Computed values

formula  case  theory  remark  electron affinity [eV]
W<sub>3</sub>MoS<sub>4</sub>Se<sub>4</sub>  two-dimensional (2D) nanosheet  PBE  doubtful  4.12